| compound | system | functional | remark | atomic-sphere magnetic moment of the OH group at t = 5.62 fs [μ_B] | atomic-sphere magnetic moment of the OH group at t = 11.84 fs [μ_B] | atomic-sphere magnetic moment of the OH group at t = 17.74 fs [μ_B] | atomic-sphere magnetic moment of the OH group at t = 25.74 fs [μ_B] | atomic-sphere magnetic moment of the OH group at t = 36.02 fs [μ_B] | atomic-sphere magnetic moment of the OH group at t = 47.8 fs [μ_B] |
|---|---|---|---|---|---|---|---|---|---|
| initially clean a-HfO2 carrying 0.8 HBr per square nanometre | recoil ejection of OH from the surface, 8.44 eV center-of-mass recoil of OH along the outward normal, with its O atom 1.17 Å below the highest atom and 2 O-Hf bonds to the substrate, cell area 1.19 nm², T = 0 K, one trajectory | r2SCAN molecular dynamics | a learned potential made the glass | 0.00 | 0.00 | 0.00 | 0.00 | 0.00 | 0.42 |